Calculated properties

## potassium sodium zinc antimonide KNaZn₂Sb₂ (space group P3̄m1)
PBEsol results
remark: without LO-TO splitting
highest Γ-point phonon frequency: 211 1/cm